Simulation summary

According to DFT-PBEsol, tin on the silver site (SnAg) in chalcopyrite AgAlS2 (on 1 of 8 sublattice sites) has a substitutional energy of 2.1 eV.
According to DFT-PBEsol, monoclinic MnW3B8 (#6) has a volume of 9 Å³ per atom.
At the SOGGA level, a neutral zinc vacancy (VZn) in monoclinic Y3Zn4Ga4 (#12) (33-atom supercell) shows a density of electronic states g(E) within roughly 0.4 eV on either side of the Fermi level of 0.376 states/eV per atom.
At the DFT-PBEsol level, the (001) surface of epsilon1-Cu3Ge (Pmmn) (4.5 Å film) shows a surface energy σ of 1.1 J/m².
According to DFT-r2SCAN, a rhombohedral MgSc2Pd4Sn(11-20) slab (#166) (4.6 Å thick film) has a ⟨dNN⟩ of 2.643 Å, a distance between the top and bottom atomic planes of the slab of 2.543 Å and a minimum distance between any two atoms of 2.599 Å.
At the HISS level, the (100) surface of CaWO4 (I41/amd) (3.7 Å film) shows an electron affinity (EA) of 2.3 eV.
According to DFT-HSE06, tetragonal Hf2NbC3 (#139) has a calculated energy gap of 0.0 eV.
At the HSE06+D3(BJ) level, lead on the tin site (PbSn) (site 1 of 2) in trigonal HfZrSn2Se8 (#156) (on 1 of 6 sublattice sites) shows a substitutional energy of 1.3 eV.
According to PET-MAD-S 1.6 (machine-learned potential), monoclinic Au4AgIn (#10) has a volume of 18 Å³ per atom.
According to r2SCAN+D3(BJ), an isolated sheet of hexagonal AsSeCl (#186) (1-layer) has a calculated smallest valence-to-conduction band gap at the same k-point of 2.263 eV.
At the DFT-r2SCAN level, the (010) surface of Ti6VRh5 (Cmmm) (6.4 Å film) shows a WF of 4.4 eV.
At the DFT-r2SCAN level, monoclinic Ba2ScBiO2Te3 (#8) shows a mass per unit volume of 5.996 g/cm³, a ⟨dNN⟩ of 2.478 Å, a lattice parameter along the a axis of 14.45 Å, a lattice constant b of 4.316 Å, a c-axis lattice parameter of 9.888 Å and a lattice parameter β (conventional cell) of 122.1 deg.
At the DFT-HSE06 level, an orthorhombic RuWO5(100) slab (#51) (5.8 Å thick film) shows a calculated energy gap of 0.0 eV.
At the DFT-HSE06 level, a monoclinic Cd5SSe2Te2(010) slab (#8) (8.8 Å thick film) shows a calculated smallest valence-to-conduction band gap at the same k-point of 2.201 eV.
At the DFT-PBEsol level, rhombohedral KBiSeTe (#160) shows a bulk modulus B of 31 GPa.
According to DFT (LDA), a neutral Te-on-S antisite in Pb4SSe2Te (P-1) (32-atom cell) has a calculated largest energy gap near the Fermi level of 0.352 eV and a calculated HOMO-LUMO energy gap ΔEHL of 0.352 eV.